Calculated properties

HgPb7 [Fm-3m] by r²SCAN+rVV10 => E_f 0.01 eV per atom